Q: What does BEEF-vdW give for CdHfF<sub>6</sub> in P-3?
A: The average electron effective mass is 1.30 m_0.

Task: estimate the DFT (PBEsol) result for MnFeRhGe in F-43m (biaxial ε<sub>∥</sub> = -2.4%, (111) plane).
Answer: m<sub>L</sub> (most magnetic element) 0.027 μ_B, strain energy per atom 19.73 meV atom⁻¹ and mean biaxial stress (tension positive) -10.86 GPa